Simulation summary

Ra2SH2 (No. 139); vdW-DF2; volume: 26.9 Å³/atom
Sc2SbTe (No. 123), substitutional S on the Te site (S_Te), 1 of 8 replaced; r²SCAN+SOC (remark: doubtful); density of states within about 0.4 eV of the Fermi level: 0.467 states/eV per atom